Calculated properties

## PdBaTe (F$\bar{4}$3m)
DFT (PBEsol) results
lowest optical-branch frequency at the BZ center (negative for an imaginary mode): 55.08 1/cm

## ThAg$_2$Br$_6$ (P$\bar{3}$1m)
MACE-MPA-0+D3(BJ) (machine-learned potential) results
lowest optical-branch frequency at the BZ center (negative for an imaginary mode): 17.53 1/cm

## hexagonal CdTe, under an applied pressure of 8 GPa
Stillinger-Weber (force field) results
lowest optical-branch frequency at the BZ center (negative for an imaginary mode): 43.35 1/cm

## Zr$_2$TiMgC (P4/mmm)
PET-OMAD-S (machine-learned potential) results
lowest optical-branch frequency at the BZ center (negative for an imaginary mode): 154.3 1/cm

## CuSbS (Pnma)
r2SCAN meta-GGA results
lowest optical-branch frequency at the BZ center (negative for an imaginary mode): 28.45 1/cm

## Ba$_2$Al$_6$BiSb (Amm2)
DFT (PBEsol) results
lowest optical-branch frequency at the BZ center (negative for an imaginary mode): 37.55 1/cm

## Li$_2$SiF$_6$ (P$\bar{3}$1m)
vdW-DF2 results
lowest optical-branch frequency at the BZ center (negative for an imaginary mode): 164.6 1/cm

## SeS$_2$ (P1)
r2SCAN+D3(BJ) results
lowest optical-branch frequency at the BZ center (negative for an imaginary mode): 33.58 1/cm

## HfNbPtS6 (P3m1), on the lattice of HfTiPtS6
rVV10 results
lowest optical-branch frequency at the BZ center (negative for an imaginary mode): 25.24 1/cm

## CrGe$_2$ (I4/mmm), with the lattice vectors of CrSi$_2$
SevenNet-0 (machine-learned potential) results
lowest optical-branch frequency at the BZ center (negative for an imaginary mode): 206.0 1/cm

## In$_3$Fe (P4$_2$/mnm)
r2SCAN meta-GGA results
lowest optical-branch frequency at the BZ center (negative for an imaginary mode): 45.05 1/cm

## Li3MoO3F3 (R3), at 4.5 GPa
DFT (PBEsol) results
lowest optical-branch frequency at the BZ center (negative for an imaginary mode): 172.4 1/cm
direction-averaged optical dielectric constant: 3.105
isotropically averaged refractive index n(λ → ∞): 1.762
refractive index difference n$_e$ − n$_o$: -0.146

## Mo$_2$V$_3$ (R$\bar{3}$m)
HSE06 hybrid DFT results
lowest optical-branch frequency at the BZ center (negative for an imaginary mode): 206.8 1/cm

## Au$_5$AgPt$_2$ (I4/mmm), -3% strain along [110], no Poisson relaxation
EAM (force field) results
lowest optical-branch frequency at the BZ center (negative for an imaginary mode): 51.41 1/cm

## Zn$_3$Ca$_2$SrBa$_6$ (Cmm2)
PET-MAD-S 1.6 (machine-learned potential) results
lowest optical-branch frequency at the BZ center (negative for an imaginary mode): 37.24 1/cm

## MgPd2Sn (Fm-3m)
PBEsol+D3(BJ)-ATM results
lowest optical-branch frequency at the BZ center (negative for an imaginary mode): 110.4 1/cm

## MgLaAgP2 (P3m1)
DFT (PBEsol) results
lowest optical-branch frequency at the BZ center (negative for an imaginary mode): 93.72 1/cm
direction-averaged optical dielectric constant: 13.42
linear CTE α$_{avg}$ (300 K): 11.90 ppm/K
basal-plane linear expansion coefficient α$_⊥$ at 300 K: 11.60 ppm/K
linear thermal expansion coefficient parallel to the c axis at 300 K: 12.52 ppm/K
Grüneisen parameter at 300 K: 1.595

## Al$_5$N$_4$P (Imm2)
PET-OMAD-S (machine-learned potential) results
lowest optical-branch frequency at the BZ center (negative for an imaginary mode): 160.9 1/cm

## Zn$_4$SeS$_2$Te (Cm), +3.6% strain along [100], no Poisson relaxation
r2SCAN meta-GGA results
lowest optical-branch frequency at the BZ center (negative for an imaginary mode): 55.87 1/cm

## IrRh$_3$ (Pm$\bar{3}$m), uniaxially strained by +3% along [001]
r2SCAN meta-GGA results
lowest optical-branch frequency at the BZ center (negative for an imaginary mode): 140.0 1/cm

## CuIn2 (P4/mmm)
HSE06 hybrid DFT results
lowest optical-branch frequency at the BZ center (negative for an imaginary mode): 64.19 1/cm

## Sn3Se4Te2 (P-3m1), +1.6% uniaxial strain along [11-20]
DFT-LDA results
remark: doubtful: it relaxed to a cell whose proportions differ from the given one's by over 8%
lowest optical-branch frequency at the BZ center (negative for an imaginary mode): 20.60 1/cm

## AlCoPtZr (F$\bar{4}$3m)
r2SCAN meta-GGA results
remark: not the ground state
lowest optical-branch frequency at the BZ center (negative for an imaginary mode): 145.6 1/cm

## pseudocubic Si$_3$P$_4$ (P$\bar{4}$3m)
DFT (PBEsol) results
lowest optical-branch frequency at the BZ center (negative for an imaginary mode): 141.5 1/cm